Simulation summary

Task: estimate the DD-PBE0 on HSE06 geometries result for the Sn–vacancy pair in diamond cubic elemental silicon (space group Fd-3m) (charge 0, spin 1, about D3d symmetry, nucleus: Si with 4 Si at 2.35 to 2.36 Å, 3.89 Å from the atom with the most spin, mean of 12 alike) (remark: the ground state is unsure).
Answer: Voronoi atomic spin population ρ 0.019 electrons

Q: What does DFT-HSE06 give for substitutional Fe on the Zr site in baddeleyite (zirconium(IV) oxide) (charge +2, spin 3, about C1 symmetry, nucleus: Fe with 6 O at 1.80 to 2.21 Å, part of the defect and with the most spin)?
A: The Voronoi atomic spin population ρ is 3.615 electrons, the Ns↑ − Ns↓ in the atom's PAW sphere is 0.023 electrons, the p-projected spin magnetization within the atom's PAW sphere is 0.023 electrons and the d-orbital spin population in the atom's PAW sphere is 3.538 electrons.

Q: What does PBEsol on HSE06 geometries give for a defect pair of an O monovacancy and substitutional C on the O site in monoclinic hafnium(IV) oxide (space group P21/c) (charge +1, spin 1/2, on the O site with 4 Hf at a mean 2.20 Å and the O site with 3 Hf at a mean 2.08 Å, about C1 symmetry, nucleus: Hf with 6 O at 2.05 to 2.23 Å and 1 C at 2.34 Å, 2.34 Å from the atom with the most spin) (remark: this charge is never the stable one)?
A: The Voronoi atomic spin population ρ is 0.044 electrons.

Q: What does DFT-HSE06 give for a defect pair of substitutional F on the O site and substitutional As on the Si site in alpha-quartz silicon(IV) oxide (space group P3221) (charge -1, spin 1/2, about C1 symmetry, nucleus: Si with 4 O at 1.60 to 1.63 Å, 3.0 Å from the atom with the most spin) (remark: this charge is never the stable one)?
A: The Voronoi atomic spin population ρ is 0.002 electrons, the Ns↑ − Ns↓ in the atom's PAW sphere is 0.001 electrons and the p-projected spin magnetization within the atom's PAW sphere is 0.001 electrons.